Simulation summary

compound & symmetry & system & functional & remark & result \\
\hline
B1 PbS & - & Cu(Pb) defect & r²SCAN+rVV10 & - & Bader charge of the Cu atom (defect charge -1) 0.47 e \\
monoclinic ZrO2 & P21/c & Cu on Zr's site & DFT (r2SCAN) & this charge state isn't settled & Bader charge of the Cu atom (defect charge +3) 1.33 e \\
CuBr(110) slab & - & top Cu atom (originally bonded to 3 Br) carrying 2 py (py = pyridine), 1.78 nm² cell & r²SCAN+rVV10 & the whole slab distorted, so it may not be the real surface & Bader charge of the Cu atom 0.59 e; total Bader charge of the ligands 0.16 e; outward displacement of the Cu atom 2.01 Å; length of the Cu atom's shortest bond to the surface 2.80 Å; number of the Cu atom's remaining bonds to the surface 1 \\